DFT results

Crystal & System & Method & Remark & Result \\
\hline
amorphous SiO$_{2}$ with 4.1 OH/nm² & reaction O-SiH2(NEt2)* → O-SiH3* + EtN=CHMe (β-hydride elimination; following O-H* + SiH2(NEt2)2 → O-SiH2(NEt2)* + HNEt2; the grafted Si is bonded to one O of the surface), 1.45 nm² surface cell & r2SCAN+rVV10 & one patch of a glass that a learned potential made & ZPVE correction to the activation barrier -0.13 eV; ZPE correction to the reaction energy, with separated products as the final state -0.24 eV \\
Cl-terminated Si(110) & reaction H(g) + Cl* → HCl(g) (abstraction by a radical) at a surface Si atom, 1.25 nm² surface cell & r2SCAN+rVV10 & includes the strain of a crowded layer & change in activation energy on including ZPE, with the adsorbed state as the initial state -0.01 eV; ΔZPE of the transition state relative to the separated reactants 0.02 eV; zero-point energy correction to the adsorption energy before reaction 0.03 eV; zero-point energy correction to the reaction energy from the separated reactants to the separated products 0.13 eV \\